r²SCAN+rVV10 run on 1,1,1,5,5,5-hexafluoro-2,4-pentanedione (enol tautomer) adsorbed on bare In0.5Ga0.5As(110), molecular adsorption, coverage 0.69 nm⁻² (remark: the alloy is an ordered stand-in) finished: shortest bond from adsorbate C to surface As = 2.12 Å, shortest bond from adsorbate O to surface Ga = 1.94 Å, largest change in C-C bond length on adsorption = 0.116 Å, largest change in C-O bond length on adsorption = 0.090 Å, largest change in C-F bond length on adsorption = 0.041 Å